Calculated properties

* Mo₅Si₃ thermal ALD with alternating Mo(CO)₆ and SiH₃N(CH₃)₂ pulses, Mo(CO)₆ first, on Si-terminated Mo₅Si₃(110), doses: 10 Pa for 2 s then 100 Pa for 10 s, with 5 s purges: a mean-field microkinetic model on optB88-vdW//rev-vdW-DF2 (worse than guessing on published processes) (remark: this model missed its lab check; growth from the precursor alone may be false; the model has no sink for the precursor's carbon, so any that stays limits growth; saturation is unsure, as dense layers rebuild the surface; no growth of Mo5Si3, with solid C favoured; that may be false, as this functional puts deposition too far uphill) net number of Mo atoms deposited per unit area per cycle at 100 °C 0.00 atoms/nm², net number of Si atoms deposited per unit area per cycle at 100 °C 0.00 atoms/nm², net number of Mo atoms deposited per unit area per cycle at 200 °C 0.00 atoms/nm², net number of Si atoms deposited per unit area per cycle at 200 °C 0.00 atoms/nm²